Calculated properties

r²SCAN+rVV10 with HSE06 band edges gives InSe monolayer supported on Pb (110) (remark: this method failed a lab check: a barrier's change between two contacts, against spectra) an Ec − EF at the interface of 0.122 eV and an EF − Ev at the interface of 2.29 eV.
r²SCAN+rVV10 gives a film of cubic RbF (100) on hexagonal InN (10-10) a work of separation W_sep of 0.60 J m⁻², a shortest distance across the interface of 2.24 Å and a dipole potential step across the interface of -2.49 eV.
r²SCAN+rVV10 predicts that a film of hexagonal WS2 (0001) on rhombohedral GeSb2Te4 (0001) has a work of separation W_sep of 0.27 J m⁻², a shortest distance across the interface of 3.53 Å and a dipole potential step across the interface of 0.06 eV.
r²SCAN+rVV10 gives Ta2O5 (111) with a Rh (001) overlayer an equilibrium interface separation deq of 1.54 Å.